First-principles data

## a C dangling bond (backed by three Si) near the interface of SiO2 on 4H-SiC(11-20), 0.9 Å into the 4H-SiC from interface 2
HSE06 hybrid DFT results
remark: one site in one model; this method failed its lab check
optical transition level for charge 0 → -1 above E$_V$ of 4H-SiC: 2.58 eV
ionic relaxation energy in charge state -1 after a vertical transition from charge state 0: 0.64 eV
optical transition level for charge -1 → 0 above E$_V$ of 4H-SiC: 1.29 eV
ionic relaxation energy in charge state 0 after a vertical transition from charge state -1: 0.64 eV
configuration coordinate displacement ΔQ for the 0/-1 transition: 1.4 amu^½ Å